compound & space group & system & theory & remark & result \\
\hline
Pd8AgGa2 & C2/m & (110) surface, 3.8 Å film & LDA & - & computed band gap 0.00 eV \\
Hf$_3$S$_3$Se$_2$Te & Cm, no. 8 & - & rev-vdW-DF2 & - & V/N 24.5 Å³/atom \\
Y$_3$Ni$_2$CuAl$_3$ & - & thin film exposing the (10$\bar{1}$0) face, approximately 12 Å thick, indexed in the ordered unit cell, with Sc on the outermost Y sites & r²SCAN & - & electron work function 3.40 eV \\
GaBAsSb & Pmm2, no. 25 & neutral vacancy on the As sublattice, 32-atom supercell, elemental reference states & PBEsol & doubtful: a label or description may not fit the structure that was computed & formation energy 0.40 eV \\
YZnFeO$_6$ & P312, no. 149 & - & r2SCAN-L & doubtful: it includes the strain energy of another functional's geometry & excess enthalpy over a mechanical mixture of P$\bar{3}$1m YZn$_2$O$_6$ and P$\bar{3}$1m YFe$_2$O$_6$ -63.06 meV per atom \\
CoPtO$_4$ & I4$_1$md, no. 109 & Fe incorporated on the Co sublattice, 1 of 4 replaced & r²SCAN & doubtful & spin polarization near E$_F$ -25.17 %; total spin magnetic moment of the cell 8.529 μB; largest local spin magnetic moment μ$_{spin}$ 3.589 μB \\
MgAl2O4 & Cmcm & Rh substituting for Al, 1 in 12 & HSE06 & doubtful: it includes the strain energy of another functional's geometry & energy of substitution 5.80 eV \\
NaCl-type RuH (110) & - & t$_{film}$ = 5.6 Å & LDA & - & computed band gap 0.00 eV \\
Sc$_2$TaRh$_9$ & P4/mmm, no. 123 & neutral vacancy on the Sc sublattice, 48-atom supercell, elemental reference states & BEEF-vdW & doubtful: it includes the strain energy of another functional's geometry & formation energy 4.09 eV \\
Zr$_2$FeSi$_2$ (010) & C2/m, no. 12 & t$_{film}$ = 7.7 Å & HSE06 & doubtful: it includes the strain energy of another functional's geometry & γ$_{surf}$ 1.83 J m⁻² \\
Ta$_2$WMoSe$_8$ & P3m1, no. 156 & S incorporated on the Se sublattice (site 1 of 8), 1 of 24 replaced & r2SCAN+D3(BJ) & - & a 3.369 Å; cell parameter along the c axis 25.89 Å; average nearest-neighbor distance at the 3-coordinate dopant site 2.448 Å; change in average atomic volume -0.424 % \\
beta-Ti$_3$Au & - & Zr incorporated on the Au sublattice, 1 of 8 replaced & r²SCAN & - & a 5.113 Å; average nearest-neighbor distance at the 12-coordinate dopant site 2.904 Å; change in average atomic volume 1.519 % \\